With WC, we obtain for the (001) surface plane of HfZrO4 (HZO) (P21) (film thickness 15.6 Å) (remark: doubtful: it includes the strain energy of another functional's geometry) a surface energy σ of 2.36 J m⁻².
With PBE, we obtain for a (010)-oriented NbWGe2Si2 surface (Amm2) (film thickness 9.4 Å) a surface energy σ of 1.87 J m⁻².
Calculations on the (10-10) surface of MnPdGe (P-62m) (16.2 Å film) with MACE-MPA-0 (machine-learned potential) yield a surface energy σ of 1.24 J m⁻².
Calculations on the (11-20) surface of BeGeAs2 (R3m) (7.6 Å film) with PET-MAD-S 1.6 (machine-learned potential) yield a surface energy σ of 0.85 J m⁻².
Calculations on a (11-20)-oriented Ga3PAsSb surface (P3m1) (film thickness 4.1 Å) with PBEsol yield a surface energy σ of 0.49 J m⁻².
Calculations on a (0001)-oriented D019 Mg3Cd surface (film thickness 12.7 Å) with revPBE+D3(BJ) (remark: doubtful: it includes the strain energy of another functional's geometry) yield a surface energy σ of 0.93 J m⁻².
Calculations on a (001)-oriented Co3Cu2 surface (Immm) (film thickness 12.6 Å) with MACE-MPA-0 (machine-learned potential) yield a surface energy σ of 1.59 J m⁻².
With PBE, we obtain for a (100)-oriented SrRu2As2 surface (I4/mmm) (film thickness 8.3 Å) (remark: doubtful: it includes the strain energy of another functional's geometry) a surface energy σ of 1.40 J m⁻².
With LDA, we obtain for the (010) surface of InAl3AsBi3 (Cm) (4.4 Å film) (remark: doubtful: it includes the strain energy of another functional's geometry) a surface energy σ of 0.45 J m⁻².
Experiment gives SiO2 (phase not stated) a mean surface energy of 0.287 J/m². With PBE, we obtain for a (110)-oriented rutile-type silica surface (film thickness 12.0 Å) a surface energy σ of 1.01 J m⁻².
With rev-vdW-DF2, we obtain for the (110) surface of B11 ZrAg (P4/nmm) (9.7 Å film) (remark: doubtful: it includes the strain energy of another functional's geometry) a surface energy σ of 1.67 J m⁻².
Calculations on the (10-10) surface plane of MoC (molybdenum monocarbide) (P63/mmc) (film thickness 5.0 Å) with rVV10 (remark: doubtful: it includes the strain energy of another functional's geometry) yield a surface energy σ of 2.55 J m⁻².
With revPBE, we obtain for a (100)-oriented TiNbO4 surface (I-4m2) (film thickness 7.8 Å) (remark: doubtful: it includes the strain energy of another functional's geometry) a surface energy σ of 0.46 J m⁻².
With PBE, we obtain for a (100)-oriented TiMo surface (Cmmm) (film thickness 4.8 Å) a surface energy σ of 2.43 J m⁻².
With PBE, we obtain for the (100) surface of MoWSi4 (P4/nmm) (6.4 Å film) a surface energy σ of 2.66 J m⁻².
With PBEsol, we obtain for the (001) surface of ZnSnO3 (C2/m) (17.6 Å film) a surface energy σ of 0.69 J m⁻².